crystal  space group  method  bulk modulus K [GPa]
ScCo2Sn  P4/mmm  GGA-PBEsol  148